Simulation summary

DFT-HSE06 gives Pt<sub>2</sub>SeS [P-4m2, tetragonal] a theoretical band-gap energy of 1.37 eV. r²SCAN+U predicts that MnAg<sub>2</sub>O<sub>3</sub> [P4<sub>1</sub>2<sub>1</sub>2, tetragonal] has a shear modulus of 20 GPa and a modulus of elasticity of 57 GPa. DFT-r2SCAN predicts that skutterudite Co<sub>2</sub>Ge<sub>3</sub>Te<sub>3</sub> [R-3, rhombohedral] has a shear modulus of 69 GPa and a modulus of elasticity of 166 GPa. DFT-PBEsol predicts that In<sub>7</sub>Si<sub>2</sub>O<sub>8</sub> [Fm-3m, cubic] has a mass per unit volume of 5.95 g/cm^3, an energy relative to the most stable decomposition products of 210 meV per atom and a density of states at the Fermi level of 0.26 per eV per atom. r²SCAN+rVV10 predicts that Tb3HfS6 [Pnnm] has a mean atomic volume of 20.7 Å3/atom. DFT-r2SCAN predicts that PaCoGe [Pnma] has a ΔE<sub>f</sub> of -0.56 eV/atom. DFT-r2SCAN gives the (111) surface of Ta4Co4AlGe3 [P-43m] (no spin) a surface energy per unit area of 2.34 J m⁻². r²SCANh gives TaIrO<sub>4</sub> [P2<sub>1</sub>2<sub>1</sub>2, orthorhombic] a ΔE<sub>f</sub> of -2.08 eV/atom. DFT-r2SCAN gives the (121) surface of Sc15Ru20In4Ga [I4/m] a surface energy per unit area of 1.90 J m⁻². DFT-r2SCAN predicts that the Mo<sub>2</sub>B(133) surface [Fddd, orthorhombic] has a workfunction of 4.24 eV. Boltzmann equation in r²SCAN gives Be<sub>4</sub>MgSe<sub>5</sub> [I-4, tetragonal] (temperature: 300) a r²SCAN-calculated mean κ<sub>ph</sub> at 300 K of 28.2 W m⁻¹ K⁻¹, a smallest principal value of the lattice thermal conductivity tensor at 300 K from the Boltzmann transport equation with r²SCAN of 28.12 W m⁻¹ K⁻¹, a r2SCAN Boltzmann-transport lattice thermal conductivity anisotropy (highest/lowest direction) at 300 K of 1.01, a r2SCAN Boltzmann-equation mean phonon linewidth relative to frequency at 300 K of 0.51 % and a fractional contribution of intermode tunnelling to κ<sub>ph</sub> at T = 300 K from the phonon Boltzmann equation in r2SCAN of 0.45 %. PBE0 gives Sr(N3)F [P-6m2] a theoretical band-gap energy of 6.07 eV. DFT-r2SCAN gives InPtLi<sub>2</sub> [F-43m, cubic] a K<sub>0</sub> of 81 GPa. r²SCAN+rVV10 predicts that Tc<sub>2</sub>Mo<sub>4</sub>SnSe<sub>8</sub> [P-1, triclinic] has a shear modulus of 40 GPa and a modulus of elasticity of 102 GPa. r²SCAN+U gives Ba2VWO6 [Fm-3m] a K<sub>0</sub> of 141 GPa. DFT-r2SCAN predicts that Li2MgGe3 [Cmcm] (wavelength: 633, thickness: 10) has a minimum plasma energy over polarizations of 3.62 eV, an ω<sub>p</sub>,mid/ω<sub>p</sub>,max (principal values) of 0.95, a spectral reflectance at 633 nm of 30 %, a plasmonic FOM (−Re ε/Im ε) at 633 nm of 0.00, a L* value of 65 and a colour coordinate a* of -3.